First-principles data

CoScAlO4 (space group P2/m) was studied in r2SCAN+U, where its maximum on-site magnetic moment equals 2.49 μ_B, its saturation magnetization equals 0.00 T and its energy change from FM to the most stable non-FM ordering equals -26 meV per magnetic atom.
AgCr2As2S4 (space group P3m1) was studied in DFT-r2SCAN (remark: the magnetic order is undecided), where its maximum on-site magnetic moment equals 2.74 μ_B, its saturation magnetization equals 0.38 T, its magnitude of the spin polarization at the Fermi level equals 75 % and its energy change from FM to the most stable non-FM ordering equals 2 meV per magnetic atom.
Within DFT-r2SCAN, La3B3N (space group P-1) (remark: the magnetic order is undecided) is found to have a maximum on-site magnetic moment of 0.12 μ_B, a saturation magnetization of 0.08 T and a magnitude of the spin polarization at the Fermi level of 0.00 %.
NiPt7 (space group P-43m) was studied in DFT-r2SCAN (remark: the magnetic order is undecided), where its maximum on-site magnetic moment equals 1.19 μ_B, its saturation magnetization equals 0.22 T and its magnitude of the spin polarization at the Fermi level equals 18 %.
Bi24Cu7FeO48 (space group C2) was studied in r2SCAN+U (remark: the magnetic order is undecided), where its maximum on-site magnetic moment equals 2.58 μ_B, its saturation magnetization equals 0.03 T and its energy change from FM to the most stable non-FM ordering equals 0.0 meV per magnetic atom.
MoHg7P13 (space group P-3) was studied in r2SCAN+rVV10 (remark: the magnetic order is undecided), where its maximum on-site magnetic moment equals 1.94 μ_B, its saturation magnetization equals 0.08 T and its energy change from FM to the most stable non-FM ordering equals 0.0 meV per magnetic atom.
Within DFT-r2SCAN, Ti3Co2 (space group P4/mmm) (remark: the magnetic order is undecided) is found to have a maximum on-site magnetic moment of 1.40 μ_B, a saturation magnetization of 0.27 T, a magnitude of the spin polarization at the Fermi level of 48 % and an energy change from FM to the most stable non-FM ordering of 0.0 meV per magnetic atom.
Within DFT-r2SCAN, GdTiTaO6 (space group P21/c) is found to have a maximum on-site magnetic moment of 6.87 μ_B, a saturation magnetization of 0.00 T and an energy change from FM to the most stable non-FM ordering of -1 meV per magnetic atom.
CrPaO5 (space group Pbcm) was studied in DFT-r2SCAN, where its maximum on-site magnetic moment equals 0.76 μ_B, its saturation magnetization equals 0.00 T and its energy change from FM to the most stable non-FM ordering equals -2 meV per magnetic atom.
Pt3Ru2IrO12 (space group Cmmm) was studied in DFT-r2SCAN (remark: the magnetic order is undecided), where its maximum on-site magnetic moment equals 0.89 μ_B, its saturation magnetization equals 0.00 T, its magnitude of the spin polarization at the Fermi level equals 0.00 % and its energy change from FM to the most stable non-FM ordering equals -50 meV per magnetic atom.
Mg3Co8InB8 (space group P-1) was studied in DFT-r2SCAN, where its maximum on-site magnetic moment equals 1.00 μ_B, its saturation magnetization equals 0.00 T, its magnitude of the spin polarization at the Fermi level equals 0.00 % and its energy change from FM to the most stable non-FM ordering equals -18 meV per magnetic atom.
PbZn6Pd7F42 (space group P1) was studied in r2SCAN0 (remark: the magnetic order is undecided), where its maximum on-site magnetic moment equals 1.47 μ_B and its saturation magnetization equals 0.03 T.
Within r2SCAN+U, MgTi7V7O24(SO4) (space group P1) (remark: the magnetic order is undecided) is found to have a maximum on-site magnetic moment of 2.21 μ_B, a saturation magnetization of 0.33 T and an energy change from FM to the most stable non-FM ordering of 0.0 meV per magnetic atom.
SrLa9Al2N8 (space group P4mm) was studied in DFT-r2SCAN (remark: the magnetic order is undecided), where its maximum on-site magnetic moment equals 0.07 μ_B, its saturation magnetization equals 0.03 T and its magnitude of the spin polarization at the Fermi level equals 2 %.
Ti10NbV17S48 (space group C2/m) was studied in DFT-r2SCAN (remark: the magnetic order is undecided), where its maximum on-site magnetic moment equals 1.83 μ_B, its saturation magnetization equals 0.28 T, its magnitude of the spin polarization at the Fermi level equals 100 % and its energy change from FM to the most stable non-FM ordering equals 1.7 meV per magnetic atom.
Ta4Co2N (space group Fd-3m) was studied in DFT-r2SCAN, where its maximum on-site magnetic moment equals 1.34 μ_B, its saturation magnetization equals 0.36 T, its magnitude of the spin polarization at the Fermi level equals 59 % and its energy change from FM to the most stable non-FM ordering equals 35 meV per magnetic atom.